Computed values

1. VSn2 [P6422, #181]: DFT (PBEsol) crystal density 8.364 g/cc, ⟨dNN⟩ 2.852 Å, lattice parameter a 5.215 Å, unit cell dimension c 7.291 Å, average of the 10 shortest interatomic distances from the Sn site 2.952 Å
2. YPd4B [P6/mmm, #191]: DFT (PBEsol) crystal density 9.356 g/cc, ⟨dNN⟩ 2.400 Å, lattice parameter a 5.354 Å, unit cell dimension c 7.514 Å, mean first-shell distance ⟨R⟩ for the Pd site 2.445 Å